Computed values

| formula | symmetry | system | functional | result |
|---|---|---|---|---|
| Ge2BiSb3Te8 | C222, no. 21 | - | PET-MAD-S 1.6 (machine-learned potential) | lowest optical-branch frequency at the BZ center (negative for an imaginary mode) -118.6 1/cm |
| AlNO4 | P3221, no. 154 | - | PBEsol | lowest optical-branch frequency at the BZ center (negative for an imaginary mode) 87.69 1/cm; average ε∞ 3.003; isotropically averaged refractive index n(λ → ∞) 1.733; Δn (ne − no) 0.029 |
| Cu2ScAlO4 | P-3m1 | - | PBEsol | lowest optical-branch frequency at the BZ center (negative for an imaginary mode) 57.05 1/cm; average ε∞ 5.899 |
| wurtzite Si0.5Ge0.5 | P63mc, no. 186 | +2.4% biaxial strain in the (0001) plane | GFN1-xTB (tight binding) | lowest optical-branch frequency at the BZ center (negative for an imaginary mode) 64.25 1/cm |
| CuAgIrMo | P3m1, no. 156 | - | MACE-MPA-0 (machine-learned potential) | lowest optical-branch frequency at the BZ center (negative for an imaginary mode) 48.47 1/cm |
| BaCuH3 | Pm-3m, no. 221 | - | SevenNet-0 (machine-learned potential) | lowest optical-branch frequency at the BZ center (negative for an imaginary mode) -718.4 1/cm |
| MoTa | Cmmm, no. 65 | +3.6% shear strain between [100] and [010] | PET-MAD-S 1.6 (machine-learned potential) | lowest optical-branch frequency at the BZ center (negative for an imaginary mode) 142.9 1/cm |
| 3R-MoS2 | - | -1.5% biaxial strain in the (0001) plane | PBE+D3(BJ) | lowest optical-branch frequency at the BZ center (negative for an imaginary mode) 289.6 1/cm |
| PtSe2 | - | sheet, on the lattice of HfSe2 | PET-OMAD-S (machine-learned potential) | lowest optical-branch frequency at the BZ center (negative for an imaginary mode) 177.6 1/cm |
| Ru3ZrC | Pm-3m, no. 221 | - | PBE+rVV10L | lowest optical-branch frequency at the BZ center (negative for an imaginary mode) 162.4 1/cm |
| Ga5ScN6 | Cm, no. 8 | - | MACE-MPA-0 (machine-learned potential) | lowest optical-branch frequency at the BZ center (negative for an imaginary mode) 122.0 1/cm |
| ordered Sn0.5Si0.5O2 | Cmmm, no. 65 | +1% biaxial strain in the (001) plane | PBEsol | lowest optical-branch frequency at the BZ center (negative for an imaginary mode) 141.3 1/cm; average ε∞ 4.121; isotropically averaged refractive index n(λ → ∞) 2.030 |
| Cd4SSeTe2 | Pm | +1.5% biaxial strain in the (001) plane | PET-OMat-S (machine-learned potential) | lowest optical-branch frequency at the BZ center (negative for an imaginary mode) 26.86 1/cm |
| AlInAsSb | R3m, no. 160 | -1.2% biaxial strain in the (0001) plane | PET-OMAD-S (machine-learned potential) | lowest optical-branch frequency at the BZ center (negative for an imaginary mode) 42.55 1/cm |
| In4GaP4As | R3m, no. 160 | - | r2SCAN | lowest optical-branch frequency at the BZ center (negative for an imaginary mode) 37.17 1/cm |
| FePd2Pt | Pmmm | - | EAM (force field) | lowest optical-branch frequency at the BZ center (negative for an imaginary mode) 91.67 1/cm |